{"compound": "ZrN", "space_group": "Fm-3m", "system": "free-standing 0.92 nm thick (100) film, 4 atomic layers", "method": "RPBE on rescaled r²SCAN geometries", "remark": "not checked against measurements", "formation energy per atom relative to the parent bulk crystal at 0 K [eV atom⁻¹]": 0.205, "excess energy normalized by the nominal surface area at 0 K [J m-2]": 1.23}
{"compound": "cobalt disilicide (CoSi2)", "space_group": "Fm-3m", "system": "suspended (100)-oriented film, 1.77 nm in thickness,, atomic layers: 13, termination: Si on both faces", "method": "PBEsol on rescaled r²SCAN geometries", "remark": "not checked against measurements", "energy per atom relative to the bulk crystal at 0 K (excess atoms referenced to diamond-structure Si) [eV atom⁻¹]": 0.158, "surface energy per nominal area at 0 K (excess atoms referenced to diamond-cubic Si) [J m-2]": 1.79}
{"compound": "metallic rhodium (Rh)", "space_group": "Fm-3m", "system": "freestanding [110]-oriented nanowire, 0.63 nm in diameter,, 6 atoms in one repeat length", "method": "r²SCAN", "remark": "not checked against measurements; magnetic here, unlike the bulk, perhaps spuriously", "formation energy per atom relative to the parent bulk crystal at 0 K [eV atom⁻¹]": 1.418, "excess energy normalized by the nominal surface area at 0 K [J m-2]": 2.58}
{"compound": "wolfram (W)", "space_group": "Im-3m", "system": "suspended (110)-oriented film, 1.12 nm in thickness,, 5 monolayers", "method": "PBEsol on rescaled r²SCAN geometries", "remark": "not checked against measurements", "formation energy per atom relative to the parent bulk crystal at 0 K [eV atom⁻¹]": 0.633, "excess energy normalized by the nominal surface area at 0 K [J m-2]": 3.60}
{"compound": "nickel monoaluminide (NiAl)", "space_group": "Pm-3m", "system": "suspended (100)-oriented film, 0.72 nm in thickness,, atomic layers: 5, termination: Al on both faces", "method": "r²SCAN", "remark": "not checked against measurements", "E − E_bulk per atom (0 K, μ of excess atoms set to that of metallic Al) [eV atom⁻¹]": 0.308, "0 K surface excess energy per nominal area with a metallic Al reservoir for off-stoichiometric atoms [J m-2]": 1.50}
{"compound": "RuAl", "space_group": "Pm-3m", "system": "free-standing 1.48 nm thick (110) film, 7 atomic layers", "method": "r²SCAN", "remark": "not checked against measurements; magnetic here, unlike the bulk, perhaps spuriously", "formation energy per atom relative to the parent bulk crystal at 0 K [eV atom⁻¹]": 0.273, "excess energy normalized by the nominal surface area at 0 K [J m-2]": 2.44}
{"compound": "molybdenum (Mo)", "space_group": "Im-3m", "system": "freestanding [110]-oriented nanowire, 0.6 nm in diameter,, 8 atoms in one repeat length", "method": "r²SCAN", "remark": "not checked against measurements; magnetic here, unlike the bulk, perhaps spuriously", "formation energy per atom relative to the parent bulk crystal at 0 K [eV atom⁻¹]": 2.083, "excess energy normalized by the nominal surface area at 0 K [J m-2]": 3.18}
{"compound": "titanium monosilicide (TiSi)", "space_group": "Pnma", "system": "suspended (001)-oriented film, 0.75 nm in thickness,, 12 atomic layers, both surfaces Si/Ti-terminated and cleaved 1.13 Å above the next Si/Ti layer", "method": "RPBE on rescaled r²SCAN geometries", "remark": "not checked against measurements", "formation energy per atom relative to the parent bulk crystal at 0 K [eV atom⁻¹]": 0.430, "excess energy normalized by the nominal surface area at 0 K [J m-2]": 1.71}
{"compound": "elemental ruthenium (Ru)", "space_group": "P6_3/mmc", "system": "freestanding [10-10]-oriented nanowire, 0.47 nm in diameter,, 6 atoms in one repeat length", "method": "PBEsol on rescaled r²SCAN geometries", "remark": "not checked against measurements", "formation energy per atom relative to the parent bulk crystal at 0 K [eV atom⁻¹]": 2.624, "excess energy normalized by the nominal surface area at 0 K [J m-2]": 3.69}
{"compound": "rhodium aluminide (RhAl)", "space_group": "Pm-3m", "system": "suspended (110)-oriented film, 2.32 nm in thickness,, 11 monolayers", "method": "PBEsol on rescaled r²SCAN geometries", "remark": "not checked against measurements", "formation energy per atom relative to the parent bulk crystal at 0 K [eV atom⁻¹]": 0.143, "excess energy normalized by the nominal surface area at 0 K [J m-2]": 2.02}
{"compound": "IrSi", "space_group": "Pnma", "system": "free-standing 0.74 nm diameter [010] nanowire, 10 atoms per repeat, as Ir5Si5", "method": "PBEsol on rescaled r²SCAN geometries", "remark": "not checked against measurements", "formation energy per atom relative to the parent bulk crystal at 0 K [eV atom⁻¹]": 1.301, "excess energy normalized by the nominal surface area at 0 K [J m-2]": 2.75}
{"compound": "tantalum(III) nitride (TaN)", "space_group": "P-6m2", "system": "freestanding [10-10]-oriented nanowire, 1.23 nm in diameter,, 56 atoms per unit cell, composition Ta28N28", "method": "RPBE on rescaled r²SCAN geometries", "remark": "not checked against measurements", "formation energy per atom relative to the parent bulk crystal at 0 K [eV atom⁻¹]": 0.641, "excess energy normalized by the nominal surface area at 0 K [J m-2]": 2.88}